| compound | space group | case | functional | result |
|---|---|---|---|---|
| SnGe₃O₈ | Cmmm | neutral O vacancy (V_{O}) (site 2 of 3), 24 atoms per supercell, pure elements as reference | MACE-MPA-0 (machine-learned potential) | formation enthalpy 4.20 eV |
| nickel tungstate | P2/c | (001) surface plane, 9.7 Å slab | PBE+U | highest spin magnetic moment among all atomic sites 1.753 Bohr magnetons |